Formula & Symmetry & System & Theory & Remark & Theoretical smallest direct gap [eV] & experimental value \\
\hline
Al2Te3 & Cc & (010) surface, 12.7 Å film & HSE06 & - & 2.071 & bulk Al2Te3 (wurtzite, P63mc): optical gap = 2.2 eV (300 K) \\
BeZnTe2 & Cm & (010) surface, 6.2 Å film & HISS & - & 2.686 & - \\
Ba2InPbP & - & (010) film, about 10 Å thick (on the ordered crystal's own axes), with Al for the outermost In & HSEsol & - & 0.546 & - \\
Hg2CdSTe2(100) surface & #44 & 6.7 Å film & HSE06 & - & 1.266 & - \\
ordered Mg0.4Zn0.6Se(100) surface & #119 & 8.1 Å film & HISS & - & 3.588 & - \\
ScInSe2 & R-3m & (11-20) surface, 7.7 Å film & TASK & - & 1.944 & - \\
SnLiS2(10-10) surface & #166 & 4.3 Å film & HSE06 & doubtful: a label or description may not fit the structure that was computed & 1.714 & - \\
ZnPb3STe3(010) surface & #38 & 11.8 Å film & r2SCAN & - & 1.604 & - \\
Mo2STe3 & Pmn21 & - & evGW0@r2SCAN & - & 1.228 & - \\
Na2ZrTeO6 & R-3 & - & sX-LDA & - & 4.713 & - \\
SrLi4As2 & #166 & - & SCAN & - & 1.942 & - \\
AuBa2N & #160 & - & r2SCAN+D4 & - & 1.067 & - \\